DFT results

Crystal & Space group & Functional & Remark & E_mix (ref. Ga2S2Se and Ga2Te2Se, both Cc) [meV per atom] \\
\hline
Ga2TeSSe & Cc, monoclinic & r²SCAN+D4 & doubtful: it includes the strain energy of another functional's geometry & 29.50 \\